methylated a-SiO₂ slab modeling SiOCH, bearing 2.8 Si-CH₃ groups and 1.4 OH groups per nm², reaction OH* + FC6H4NH2 → C6H5FN* + H2O, 1.45 nm² cell / r2SCAN+rVV10 (remark: one patch of a glass that a learned potential made; the slab may have a lower form) / final-state (FS) bond length of the new Si–N bond: 1.70 Å